First-principles data

Crystal, System, Theory, Remark, Result
conversion of Ti(CH3CH(CH2)CH3)(CH3)Cl2* + H* to Ti(CH3)Cl2* + CH3CH(CH3)CH3* over the Al-terminated (110) surface of Al3Ti, -, optB88-vdW//rev-vdW-DF2, this method puts whole depositions too far uphill, energy of reaction with all species adsorbed separately -0.36 eV
Hf2Si2O5N2 in non-crystalline form, "reaction Si-O + H2O → Si-OH + H-O of one molecule with one Si-O bond, at one 1.7 Å bond picked as typical, with the attacked Si bonded to 3 O and 1 N, and the leaving O to 2 Si and 1 Hf at angles of 121° and 127° to the bond", PBE0-D3(BJ) on r²SCAN+rVV10 geometries, the same calculation in r2SCAN+rVV10 missed its lab check on reaction energies; a learned potential made the glass; other bonds change too; the search is unsure in glasses with a metal, "energy of reaction from the separated gas molecule and glass, negative when energetically favored 0.68 eV"
SiH3OC(CH3)(CHC(CH3)(O))* → acac* + SiH3* on the Si-terminated (011) surface of MnP-type RhSi (b < a < c), acac: acetylacetonate, optB88-vdW//rev-vdW-DF2, "not checked against measurements; a lower, chelated state may have been missed", energy of reaction with all species adsorbed separately -0.45 eV
clean (100) surface of TiN, "reaction Ru(PhEt)(Et-chd) → Ru(PhEt)* + Et-chd* (Ru(PhEt)(Et-chd) = (1-ethyl-1,4-cyclohexadiene)(ethylbenzene)ruthenium), 1.16 nm² cell", r²SCAN+rVV10, not checked against measurements; other bonds change too, reaction energy from the separated reactants to the adsorbed products -2.11 eV
Si2H6(ads) → SiH3SiH2(ads) + H(ads) on Si-terminated Mo3Si(110), -, RPBE//rev-vdW-DF2, not checked against measurements; an adsorbate has partly split, energy of reaction with all species adsorbed separately -0.31 eV
β-Si3N4(0001) with 6.0 OH and 6.0 NH per nm², "etch step (*N)SiF3 + HF(g) + NH3(g) → *NH + NH3(g) + SiF4(g) (HF breaking the last Si-N back bond, with NH3 as the proton's relay; once the site has reacted with 2 HF), 1.50 nm² cell", RPBE//r²SCAN+rVV10, "not checked against measurements; the surface is metastable, as it has a lower form", "reaction energy from separated reactants to separated products -1.06 eV; ΔE_rxn (separated reactants → separated products, best site found) -1.16 eV; reaction energy ΔEr (free reactants to adsorbed products, desorption excluded) -1.09 eV; combined desorption energy of the two volatile products 0.03 eV"
the reaction RuO2* → RuO* + O* on Ru(0001) precovered with 5.9 N per nm², 1.02 nm² cell, optB88-vdW//rev-vdW-DF2, this method puts whole depositions too far uphill, energy of reaction with all species adsorbed separately -0.41 eV
H-terminated Si(001)-(2×1) with rebonded SB steps, "reaction H* + H* → H2(g) (recombinative desorption) at the two atoms of the upper terrace's last dimer (Ge-H and Ge-H), 4.73 nm² cell", HSE06-D3(BJ)//r²SCAN+rVV10 with a ωB97M-V cluster correction, not checked against measurements, "reaction energy ΔEr to the isolated products 1.61 eV; E_rxn, adsorbed final state, no desorption 1.53 eV; desorption energy of the gaseous product 0.08 eV"